Compound & Symmetry & Functional & Calculated band gap [eV] \\
\hline
AgCuFr2O4 & Amm2, No. 38 & hybrid DFT (HSE06) & 2.9 \\